Computed values

compound, symmetry, system, method, remark, result, experimental value
Ba2ZrNbO6, Fm-3m, -, BEEF-vdW, -, V/N 14.7 Å³/atom, -
WAlO4 (tungsten aluminum oxide), P21/c, -, DFT (LDA), doubtful: it includes the strain energy of another functional's geometry, E_f -2.77 eV/atom, -
double perovskite NbLa2LiO6, -, -, r2SCANh, -, calculated electronic band gap 4.90 eV, -
ordered ZnS0.2Se0.6Te0.2, R3m, -, SevenNet-l3i5 (machine-learned potential), -, E_f -0.66 eV/atom, -
Ga2AlPAs2, I-4m2, -, r2SCAN+D4, without LO-TO splitting, highest Γ-point phonon frequency 400 cm⁻¹, -
Fe3N2 (iron nitride), I4/mmm, "uniaxial [100] strain of +1.5%, laterally clamped", DFT-PBEsol, not the ground state, DOS near EF (about ±0.4 eV) 1.107 states/eV per atom; largest normal-mode wavenumber at the simulation cell's Brillouin-zone center 667.7 cm⁻¹; max. atomic spin moment ms 2.149 Bohr magnetons; strain energy 1.866 meV atom⁻¹; uniaxial normal stress (compression negative) 4.533 GPa, -
Zr2GaP (zirconium gallium phosphide), R-3m, -, DFT-PBEsol, -, V/N 18.8 Å³/atom, -
ScKS2 (scandium potassium sulfide), R-3m, -, MS-PBEl, -, E_f -1.82 eV/atom, -
AgAlTe2 (silver aluminum telluride), I-42d, uniaxially strained by +0.8% along [110], DFT-r2SCAN, -, calculated min. direct gap 1.679 eV, "unstrained AgAlTe2 (chalcopyrite, I-42d): band gap 2.27 eV (direct)"
K2CsAsO4, I-42m, at a pressure of 5 GPa, DFT-r2SCAN, -, static dielectric constant 7.7, -
intermetallic Ba5Ca, P4/mmm, -, DFT-HSE06, -, calculated electronic band gap 0.00 eV, -
ordered Mg1.75Zn0.25Sn, P-43m, -, DFT-r2SCAN, -, calculated electronic band gap 0.00 eV, -
intermetallic Ag3TiRh4, P4/mmm, -, BEEF-vdW, -, DOS near EF (about ±0.2 eV) 1.357 states/eV per atom, -
TiCuAl, Immm, on the lattice of TiAuAl, DFT-PBEsol, -, calculated electronic band gap 0.00 eV, -
WC-type NbN, P-6m2, -, mBEEF, -, DOS near EF (about ±0.2 eV) 0.100 states/eV per atom, -
Ti4O, Pm-3m, -, RPA@r2SCAN, -, E_f -1.15 eV/atom, -